DFT results

## the aqueous equilibrium C6H19N4⁺ ⇌ C6H18N4 + H⁺, ligand, in any protonation state: triethylenetetramine
r2SCAN-D4/SMD//B3LYP-D4 with 12 explicit outer waters results
remark: the method's mean absolute error on like measurements is 2.0 log units
pKa value at 25 °C: 8.6